First-principles data

Task: estimate the PET-OMAD-S (machine-learned potential) result for the (100) Hf₂ZrNbN₄ surface [I4̄m2, No. 119] (6.7 Å film).
Answer: surface formation energy 1.30 J m⁻²

Task: estimate the SevenNet-0 (machine-learned potential) result for the (110) V₅MnFe₄ surface [P4/mmm, No. 123] (6.0 Å film).
Answer: surface formation energy 2.07 J m⁻²

Q: What does r2SCAN+D3(BJ) give for the (010) surface of Ca3YZr2N6 [C2/m] (15.1 Å film)?
A: The surface formation energy is 2.32 J m⁻².

Task: estimate the DFT-HSE06 result for the (101) Rb₂PdBr₄Cl₂ surface [I4/mmm, No. 139] (11.8 Å film).
Answer: surface formation energy 0.06 J m⁻²

Q: What does DFT-HSE06 give for the (001) Ti₂VGe₆ surface [C222, No. 21] (6.7 Å film) (remark: doubtful: it includes the strain energy of another functional's geometry)?
A: The surface formation energy is 1.75 J m⁻².

Task: estimate the r2SCAN+D3(BJ) result for the (100) Ag₂CuSnSe₄ surface [I4̄, No. 82] (5.9 Å film) (remark: doubtful: it includes the strain energy of another functional's geometry).
Answer: surface formation energy 0.62 J m⁻²

Q: What does DFT-PBEsol give for the (100) surface of Mg6RhAg [I4/mmm] (11.4 Å film)?
A: The surface formation energy is 1.00 J m⁻².

Task: estimate the HISS result for the (010) MgPb₃S₃Se surface [Cm, No. 8] (8.2 Å film) (remark: doubtful: it includes the strain energy of another functional's geometry).
Answer: surface formation energy 0.28 J m⁻²

Q: What does PET-MAD-S 1.6 (machine-learned potential) give for the (110) surface of Pt3AuZn2 [P4/mmm] (6.0 Å film)?
A: The surface formation energy is 1.64 J m⁻².

Task: estimate the DFT-HSE06 result for the (001) Ti₂Sn surface [I4/mmm, No. 139] (9.0 Å film) (remark: doubtful: it includes the strain energy of another functional's geometry).
Answer: surface formation energy 2.74 J m⁻²

Task: estimate the DFT (LDA) result for the (110) CoAg₃Zn₄ surface [P4/mmm, No. 123] (10.1 Å film) (remark: doubtful: it includes the strain energy of another functional's geometry).
Answer: surface formation energy 1.84 J m⁻²

Q: What does optPBE-vdW give for the (110) Ni₃AuZn₂ surface [P4/mmm, No. 123] (5.9 Å film) (remark: doubtful: it includes the strain energy of another functional's geometry)?
A: The surface formation energy is 1.45 J m⁻².

Task: estimate the DFT-r2SCAN result for the (110) surface of Ti5Fe4Rh [P4/mmm] (6.2 Å film) (remark: doubtful).
Answer: surface formation energy 2.31 J m⁻²

Task: estimate the BEEF-vdW result for the (001) FeNiSe₄ surface [P2₁/c, No. 14] (11.5 Å film) (remark: doubtful: it includes the strain energy of another functional's geometry).
Answer: surface formation energy 0.37 J m⁻²

Q: What does DFT-r2SCAN give for the (100) ThPd₂Ge₂ surface [I4/mmm, No. 139] (6.4 Å film)?
A: The surface formation energy is 1.56 J m⁻².

Task: estimate the DFT-PBEsol result for the (100) surface of Sc3Se2S [Immm] (7.5 Å film).
Answer: surface formation energy 1.00 J m⁻²